Computed values

crystal	space group	case	method	lattice constant a [Å]	unit-cell edge length c [Å]	avg. dopant–NN distance (6 neighbors) [Å]	per-atom volume change ΔV/V0 [%]
La₂H₂Cl₃I	P3m1	Br_Cl (site 2 of 3), 1 in 12	HSE06+D3	4.080	13.97	3.053	0.778